Simulation summary

compound, symmetry, system, method, result, measured
Ti₂HfSe, Cmcm, -, r²SCAN, unit-cell parameter a 3.524 angstrom; length of lattice vector b 9.823 angstrom; c-axis length 8.034 angstrom; theoretical density 8.434 g/cm³; nearest-neighbor distance averaged over all atoms 2.635 angstrom; minimum nearest-neighbour distance 2.593 angstrom, -
corundum-type V2O3, R-3c, "(10-11) surface, 4.0 Å film", BEEF-vdW, work function Φ 4.46 eV, V2O3 (R-3c): work function 4.9 eV (average for clean surface)
CuBa₂O₃, Immm, "(100) slab, slab thickness = 7.5 Å", HSE, calculated band-gap energy 0.00 eV, -
germanium(IV) sulfide, P4₂/nmc, "tin at the sulfur position, 1 out of 16", SCAN+rVV10, substitution energy E_sub 1.30 eV, -
CsVS2, C2/c, "(100) surface, 10.2 Å film", r²SCAN, E_surf 0.26 J m⁻², -
Co₈NbTi₃, Cm, "neutral titanium vacancy (next to 12 Co, 3 Nb and 1 Ti), supercell size: 36 atoms", r²SCAN, DOS within ~0.4 eV of EF 1.319 states/eV per atom, -
In₂Sc₃Se₆, C2/m, "(010) slab, slab thickness = 11.5 Å", GGA-PBEsol, work function Φ 4.98 eV, -
IrTi₃, Immm, -, HSE, DOS within ~0.4 eV of EF 0.722 states/eV per atom, -